Crystal, Space group, System, experiment, Method, Remark, Result
SiO₂, "Cmc2₁, #36", "neutral point defect Oᵢ, calculated in a cell of 24 atoms", undoped SiO2 (phase not stated): band gap = 9.0 eV (300 K), TASK, -, theoretical max. energy gap near EF 6.036 eV; theoretical gap between the highest occupied and lowest unoccupied levels 6.036 eV
Ti₁₀PdPt, "C2/m, #12", -, -, hybrid DFT (HSE06), -, elastic Debye temperature θD 373.3 K
LaBr2, -, "Se substituting for Br in a sheet, 1 in 24", -, SevenNet-0 (machine-learned potential), -, substitution energy E_sub -0.42 eV
Al₄P₃As, "I4̄2m, #121", "point defect Ti_Al, 1 out of 16", -, PBEsol+SOC, -, total spin magnetic moment of the cell 0.998 Bohr magnetons; largest local magnetic moment (spin contribution) 0.740 Bohr magnetons; maximum absolute m_orb over all atomic sites 0.014 Bohr magnetons
CaMgCu, Pbcm, "(100) surface, 17.1 Å film", -, DFT-LDA, doubtful: it includes the strain energy of another functional's geometry, surface energy per unit area 0.74 J m-2
MgCdHgS₃, "Imm2, #44", "(010)-oriented surface, 8.2 Å thick", -, DFT (r2SCAN), -, E_vac − E_CBM 4.23 eV
InSn₃, "I4/mmm, #139", "point defect Ge_In, 1 out of 8", -, MACE-MPA-0 (machine-learned potential), doubtful: it relaxed to a cell whose proportions differ from the given one's by over 8%, substitution energy E_sub 0.44 eV
BaAgCrTe₃, "P2₁/m, #11", -, -, DFT (PBEsol), without LO-TO splitting, highest optical phonon frequency at Γ 219 cm-1